## Ti2Ga3 [P4/m], (100) surface, 15.5 Å film
PET-MAD-S 1.6 (machine-learned potential) results
surface energy: 1.69 J m⁻²

## Ti2CrPt9 [P4/mmm], Mo substituting for Cr, 1 in 4
DFT-PBEsol results
remark: doubtful
total magnetization of the cell: 11.24 μB